PBEsol run on TiNaCs2F6 in Fm-3m, cubic, (110) surface plane, 12.3 Å slab finished: surface energy per unit area = 0.34 J m-2